DFT results

Within rev-vdW-DF2//r2SCAN+rVV10, the reaction O-[C6H11]* + Ru(EtCp)2 → O-Ru(EtCp)* + [C6H11]EtCp (Ru(EtCp)2 = bis(ethylcyclopentadienyl)ruthenium) at a full inhibitor layer of 3-hexyne (bound by hexyne + H* → C6H11*; 2.5 per nm²), less one molecule per cell, on a-HfO₂ slab with 6.7 surface OH per nm² (1.19 nm² supercell) (remark: not checked against measurements; one patch of a glass that a learned potential made) is found to have a saddle-point energy relative to the isolated reactants of 2.43 eV, an adsorbed-product state energy with respect to the isolated reactants of 1.52 eV and a ΔE_rxn (separated reactants → separated products) of 2.49 eV. Within r2SCAN on r2SCAN+rVV10 geometries, a Sn atom (in a molecule with no bond to the surface; bonded to 4 N) of intact adsorbed Sn(NMe2)4 on (101) face of alpha-cristobalite SiO₂ carrying 4.9 hydroxyls per square nanometre as single silanols (adsorbed at an areal density of 0.61/nm²) is found to have a net Bader charge of the tin atom in the ground state of 2.07 e, a Bader charge on Sn in the core-hole state, including the charge of the hole of 2.26 e and a Bader electron gain ΔN of the adsorbate in response to core ionization (overestimates the transferred charge) of 0.09. Within PW6B95-D3(BJ)//ωB97X-D3(BJ), an intermediate of the gas-phase abstraction MoO2I2 + SiCl3 → MoO2I + SiCl3I (doublet, with both the old and the new bonds) (remark: not checked against measurements) is found to have a H(298 K) − ΣH(free reactants, 298 K) of -76.7 kJ mol⁻¹. Within HISS, W on Hf's site in HfZrO4 in Pc (net spin 2 μB at charge 0 and 3 μB at charge -1) is found to have a configuration-coordinate difference ΔQ between the q = 0 and q = -1 equilibrium geometries of 4.19 amu^½ Å and a largest single-atom relaxation between charge states 0 and -1 of 0.31 Å. Within rev-vdW-DF2, the CH₂CCC adsorbate on a Sc/Si-terminated ScSi(010) slab (bulk axes c < a < b) is found to have a shortest C–Si bond length between adsorbate and surface of 1.94 Å, a shortest C–Sc bond length between adsorbate and surface of 2.21 Å, a maximum C-C bond length within the adsorbate of 1.43 Å and an internal C-H bond length of the adsorbate of 1.10 Å. the process H₂O₂ + Si(SiH₃)₃(SiH₂OH) → H₂O + Si(SiH₃)₃(OSiH₂OH) in the aqueous phase (1 M undissociated species in pure water, implicit solvent only) was studied in ωB97M-V/C-PCM//B3LYP-D4 (remark: checked against only a few measurements), where its Gibbs free energy change for the reaction at 25 °C equals -500.2 kJ mol⁻¹. an isolated pair of neutral Si and Sr atoms (lowest electronic state found, spin-unrestricted) was studied in scalar-relativistic CCSD(T) (remark: unlike r2SCAN's), where its net number of unpaired electrons at 0.7 Å equals 0.00. Within a collision-limit estimate on ωB97M-V//PBE0-D3(BJ), the gas-phase reaction ScCp2(OtBu) → ScCp2 + OtBu (remark: not checked against measurements; unsure, as CCSD(T) disagrees) is found to have a log10 of an upper bound on the high-pressure rate constant in s⁻¹ at 200 °C of -28.6, a log10 of an upper bound on the high-pressure rate constant in s⁻¹ at 300 °C of -20.1 and a log10 of an upper bound on the high-pressure rate constant in s⁻¹ at 400 °C of -14.2. The reaction Si-O + H2 → Si-H + H-O of one molecule with one Si-O bond in amorphous organosilicate dielectric (SiCOH) containing one -CH3 group per silicon atom (simulated as Si₂₂C₂₂O₃₃H₆₆) (scission of a representative 1.63 Å bond, with 3 O and 1 C around the attacked silicon and 2 Si subtending 148° at the leaving oxygen) was studied in PBE0-D3(BJ) on r2SCAN+rVV10 geometries (remark: the glass is a bond-switching model), where its theoretical band gap Eg at Γ of the pristine host (no molecule present) equals 7.66 eV, its theoretical reactant-state energy gap of the cell at the Gamma point (molecule alongside) equals 7.73 eV, its theoretical transition-state band gap at Γ equals 6.90 eV and its theoretical Eg (supercell, Γ, product state) equals 7.60 eV. the CCCCC* → CCCC* + C* step on the tetragonal WSi₂(112) surface with Si termination was studied in optB88-vdW//rev-vdW-DF2 (remark: the same calculation in rev-vdW-DF2 missed its lab check; the surface itself rearranges; the saddle has no imaginary mode on a rigid slab), where its activation energy (Ea) relative to the adsorbed reactant state equals 1.75 eV. Magnéli phase Ti₇O₁₃ was studied in RPBE//rev-vdW-DF2 (remark: not checked against measurements; has imaginary modes; open d shells are described poorly without a U; a lower electronic state may exist), where its Gibbs formation energy at 200 °C under 1 bar O₂, from solid Ti, harmonic phonons equals -2.507 eV/atom, its Gibbs formation energy at 300 °C under 1 bar O₂, from solid Ti, harmonic phonons equals -2.447 eV/atom and its Gibbs formation energy at 400 °C under 1 bar O₂, from solid Ti, harmonic phonons equals -2.388 eV/atom. a neutral Kr atom interacting with a neutral Cs atom in vacuum (lowest-energy electronic solution found) was studied in scalar-relativistic r2SCAN, where its HOMO energy at 2.2 Å equals -2.21 eV, its HOMO energy at 2.4 Å equals -2.17 eV, its HOMO energy at 2.6 Å equals -2.16 eV, its HOMO energy at 2.8 Å equals -2.16 eV, its HOMO energy at 3 Å equals -2.16 eV and its HOMO energy at 3.25 Å equals -2.18 eV.